- BaCaLaN₂ in P2/m: LDA (remark: doubtful: it includes the strain energy of another functional's geometry) mixing enthalpy with respect to R3̄m Ca₂LaN₂ and R3̄m Ba₂LaN₂ 14.13 meV atom⁻¹